ZnPbSn4Se6 (C2/m) / LDA (remark: doubtful: it includes the strain energy of another functional's geometry) / formation energy -0.39 eV per atom
AgTa4 (I4/m) / rev-vdW-DF2 (remark: doubtful: it includes the strain energy of another functional's geometry) / formation energy 0.20 eV per atom
SnZnCu2S3Se (Cc) / r²SCAN / formation energy -0.47 eV per atom
Pt6CrP (P4/mmm) / r²SCAN / formation energy -0.10 eV per atom
Cu4Ni3Ru (P-4m2) / LDA (remark: doubtful) / formation energy 0.15 eV per atom
C6H12Cl2HgN4Se3 (P-1) / r2SCAN+rVV10 / formation energy -0.16 eV per atom
AlIn4P3SbAs (Cm), P1 order with 67% unlike pairs / vdW-DF2 (remark: doubtful: it includes the strain energy of another functional's geometry) / formation energy -0.21 eV per atom
AlFe6Ge2 (P-62m) / r²SCAN (remark: doubtful) / formation energy 0.01 eV per atom